- Sc3RuIr2Pb3 [No. 189]: DFT (r2SCAN) mass per unit volume 11.79 g/cm³, ⟨d_NN⟩ 2.825 Å, length of lattice vector a 7.804 Å, cell length c 3.316 Å, average Pb-site bond length (12 nearest neighbors) 3.054 Å